Simulation summary

With RPBE//r2SCAN+rVV10, we obtain for the reaction Ti(tfac)* + Htfac(g) → Ti(tfac)2* + H* (on O) (tfac = trifluoroacetylacetonate) at a top Ti atom (originally bonded to 5 O) on clean TiO2(110) (rutile) (1.15 nm² cell) (remark: not checked against measurements; a state may be metastable; sensitive to the slab's thickness) a ligand-uptake reaction energy of 1.28 eV.
With r2SCAN+rVV10, we obtain for the reaction Ga* + F* + Hhfac(g) → Ga(hfac)* + HF(g) at a top Ga atom (originally bonded to 5 F) on GaF3(01-12) at its fivefold site (2.01 nm² cell) (remark: not checked against measurements) a ligand-uptake reaction energy of -1.05 eV.
With HSE06-D3(BJ)//r2SCAN+rVV10, we obtain for the reaction Zr(acac)* + F* + Hacac(g) → Zr(acac)2* + HF(g) at a top Zr atom (originally bonded to 6 F) on β-ZrF4(-111) surface (1.80 nm² cell) (remark: not checked against measurements) a ligand-uptake reaction energy of -0.04 eV.
With ωB97M-V//r2SCAN+rVV10, we obtain for the reaction GaI2* + F* + SiI4(g) → GaI3* + SiFI3(g) at a top Ga atom (originally bonded to 3 F and 2 O) on fluorinated β-Ga2O3(010) with 11.6 F/nm² (1.37 nm² cell) (remark: not checked against measurements; a state may be metastable; the surface is metastable, as it has a lower form) a ligand-uptake reaction energy of -0.65 eV.